First-principles data

gas-phase ligand exchange MoCp(CO)2(NO) + AlCl3 → MoCl(CO)2(NO) + AlCpCl2
functional: ωB97X-D3(BJ)
reaction entropy ΔSr (298 K, 1 bar): 28.1 J/(mol K)
ZPE correction to ΔH_rxn: -1.9 kJ mol⁻¹

amorphous Al2SiO5, reaction Al-O + H2O → Al-OH + H-O of one molecule with one Al-O bond, at one 1.7 Å bond picked for a low transition state and for a low product, with the attacked Al bonded to 4 O, and the leaving O to 2 Al at an angle of 126° to the bond
functional: PBE0-D3(BJ) on r2SCAN+rVV10 geometries
remark: barely checked against measurements; a learned potential made the glass; other bonds change too; probably about 0.2 eV too low, to judge by coupled cluster on molecules; the search is unsure in glasses with a metal; the attacked bond doesn't fully break
E(TS) − E(free molecule) − E(empty glass): -1.03 eV

gaseous GeCl2(NH2), name: amidodichlorogermanium
functional: ωB97X-D3(BJ)
zero-point vibrational energy: 0.771 eV
lowest vibrational frequency in the harmonic approximation: 126 cm⁻¹
highest harmonic vibrational frequency: 3667 cm⁻¹

wurtzite GaN (P63mc), Re on Ga's site, net spin 1 μB at charge +3 and 2 μB at charge +2
functional: hybrid DFT (HSE06)
ΔQ (+3/+2): 1.27 amu^½ Å
maximum displacement of any atom between the q = +3 and q = +2 geometries: 0.07 Å

single Mn atom on freestanding 1T-SnS2 monolayer with one S vacancy in the top S layer
functional: RPBE on r2SCAN+rVV10 geometries
remark: the same calculation in r2SCAN+rVV10 missed its lab check; a lower state that displaces an atom of the sheet isn't counted
E_sheet + E_free atom − E_sheet+atom at the most stable site: 3.78 eV
ΔE_min (ref. adatom on pristine sheet): -0.95 eV

dissociative attachment of a free electron to MoO2Cl2 (gas phase, products MoOCl2⁻ and O)
functional: r2SCAN-D4//ωB97X-D3(BJ)
remark: not checked against measurements
thermochemical reaction threshold ΔE(0 K): 4.49 eV

α-cristobalite SiO2(101) slab with single (Q3) silanols at a coverage of 4.9 nm⁻², N atom (in C9H16HfN2; bonded to 2 C and Hf) of the adsorbed product of the step O-Hf(C5H5)(NMe2)2* + H → O-Hf(C5H5)(NMe2)(NMeCH2)* + H2 (earlier: HfCp(NMe2)3 binds at O-H and loses NMe2 as HNMe2), θ = 0.61 nm⁻²
functional: PBEsol ΔSCF on r2SCAN+rVV10 geometries
remark: its lab check passed, but had no case like this; the product may have lower forms
N 1s BE (vs. E_vac of the adsorbate-free surface, one-point calibration to experiment): 404.24 eV

one Ga atom on defect-free freestanding single-layer 1T-HfS2
functional: RPBE on r2SCAN+rVV10 geometries
remark: not checked against measurements; may not be converged
out-of-plane migration barrier through the layer from the landing site: 4.30 eV

N dopant at the O site of amorphous In-Zn-O with cation ratio In:Zn = 1:1, original local environment of the O site: 2 Zn at 1.95 and 2.08 Å, 2 In at 2.07 and 2.14 Å
functional: HISS
remark: a learned potential made the glass; not checked against measurements, and a related check on crystals missed; a single hole may be bound too weakly; one site in one model
(1+/0) donor level below the conduction band: 1.74 eV
(0/1-) acceptor level below the conduction band: 1.30 eV
(1+/0) donor level above the valence band: 1.09 eV
(0/1-) acceptor level above the valence band: 1.53 eV

gaseous Rh(PMe3)⁻, singlet, anion of: (trimethylphosphine)rhodium
functional: ωB97X-D3(BJ)
remark: more diffuse functions might bind the anion more; the ion is at best metastable
zero-point vibrational energy: 3.100 eV

bare Mo(110), reaction [C6H17N2Si]* + Ru(tmm)(CO)3 → [C6H17N2Si]Ru(tmm)(CO)2* + CO (Ru(tmm)(CO)3 = tricarbonyl(trimethylenemethane)ruthenium) at a full inhibitor layer of bis(dimethylamino)dimethylsilane (bound by SiMe2(NMe2)2 → SiC6H17N2* + ½ H2; 2.0 per nm²), 1.54 nm² cell
functional: optB88-vdW//r2SCAN+rVV10
remark: not checked against measurements; from a constrained structure, not a true saddle; the true top may be higher
energy of the transition state with respect to the separated reactants: 1.36 eV
ΔE‡ (from the adsorbed state): 1.96 eV

Cl-saturated Si(100)-2×1 (two Cl per dimer, one on each Si), band of the Si-Cl stretch of Cl bonded to Si (mixed with the motion of the slab's own bonds; the higher in wavenumber of 2 such; one mode per cell), cell covering 1.2 square nanometres
functional: DFT (PBEsol)
remark: not checked against measurements; rough, from few k-points
IR intensity per cell summed over both in-plane directions: 0.0 km/mol

Nb-substituted R3m InGaZnO4 (Zn-site fraction 6.25%, dopant density 7.7×10²⁰ cm⁻³), ordered uncharged dopants in a crystal with separate gallium and zinc layers, r2SCAN-optimized lattice of the undoped material, spin-orbit effects ignored
functional: LAK on r2SCAN geometries
remark: not checked against measurements; dopant states pin the Fermi level, so the carrier count is an estimate
EF − EC: 1.128 eV

delta-titanium nitride, vacancy-assisted diffusion of substitutional copper on titanium sites, path: the lowest for long-range travel
functional: RPBE
remark: not checked against measurements
diffusion barrier: 2.62 eV

gas-phase dissociation Ir(Me-amd)(C2H4)⁺ → Ir(Me-amd) + C2H4⁺, Me-amd: N,N'-dimethylacetamidinato
functional: ωB97M-V//ωB97X-D3(BJ)
remark: not checked against measurements
dissociation energy D_0: 6.59 eV

antipolar orthorhombic (Pbca) HfO2 doped with 6.25 cat.% Fe, charge-compensated by oxygen vacancies on 1.56% of the O sites, cell and ions relaxed to zero stress, single Hf30Fe2O63 SQS cell
functional: DFT (PBEsol)
remark: not checked against measurements
relative energy (polar Pca2_1 phase = 0): -10.5 meV per formula unit